First-principles data

Within r2SCAN meta-GGA, Ag8Ta7TeF48 in Amm2 is found to have an E_form of -2.8 eV atom⁻¹.
Within r2SCAN meta-GGA, Hf2AuB3 in P-3m1 is found to have an E_form of -0.9 eV atom⁻¹.
Na2Ca2SiTe in R-3m was studied in r2SCAN+rVV10, where its E_form equals -0.8 eV atom⁻¹.
Ta21Se5S4 in P4 was studied in r2SCAN+rVV10, where its E_form equals -0.5 eV atom⁻¹.
Within r2SCAN meta-GGA, Hf4TlGaPbN2 in Pmn21 is found to have an E_form of -0.9 eV atom⁻¹.
elemental rhodium (Rh) in P-62m was studied in r2SCAN meta-GGA, where its E_form equals 0.1 eV atom⁻¹.
YMnB2 in Pnma was studied in r2SCAN meta-GGA, where its E_form equals -0.5 eV atom⁻¹.
Within DFT-LDA, Ta4Ir5Ga in C2/m is found to have an E_form of -0.5 eV atom⁻¹.
Within r2SCAN meta-GGA, Na2ScInS4 in P2/m is found to have an E_form of -1.5 eV atom⁻¹.
Within r2SCAN meta-GGA, Sc3WRe5 in R-3m is found to have an E_form of -0.3 eV atom⁻¹.
cubic boron monophosphide was studied in r2SCAN meta-GGA, where its E_form equals -0.5 eV atom⁻¹. Experimentally, it has a formation enthalpy of -27.6 kcal/mol (cubic, 298 K).
Within r2SCAN meta-GGA, NaAlS2 in R-3m is found to have an E_form of -1.4 eV atom⁻¹.
Ni7RhAs7Se8S in P1 was studied in r2SCAN meta-GGA, where its E_form equals -0.3 eV atom⁻¹.
Within r2SCAN meta-GGA, Ni5Ta3O12 in P1 is found to have an E_form of -2.0 eV atom⁻¹.
Within r2SCAN+rVV10, tantalum carbosulfide (Ta2CS2) in P3m1 is found to have an E_form of -1.1 eV atom⁻¹.
CoNi6N in R-3 was studied in r2SCAN meta-GGA, where its E_form equals 0.1 eV atom⁻¹.
Ta4Pt2C3 in P-3m1 was studied in r2SCAN meta-GGA, where its E_form equals -0.6 eV atom⁻¹.
Within r2SCAN+rVV10, CaMgCdTe3 in Cc is found to have an E_form of -1.0 eV atom⁻¹.
Within GGA-PBEsol, α-YPS is found to have an E_form of -3.3 eV atom⁻¹.
Within r2SCAN+rVV10, Bi7RuO8(NO3)8 in Cm is found to have an E_form of -0.7 eV atom⁻¹.
NiZr2Te4 in C2/m (nonmagnetic calculation) was studied in r2SCAN meta-GGA, where its E_form equals -0.9 eV atom⁻¹.
rutile MoO2 in P42/mnm was studied in r2SCAN+U, where its E_form equals -2.1 eV atom⁻¹. Experiment gives it a formation enthalpy of -130 kcal/mol (tetragonal, TiO2 type, 298 K).
Within r2SCAN meta-GGA, Mg2WMoN4 in Pbcm is found to have an E_form of -1.1 eV atom⁻¹.
Y18MgMo5O36 in P3 was studied in r2SCAN+U, where its E_form equals -3.5 eV atom⁻¹.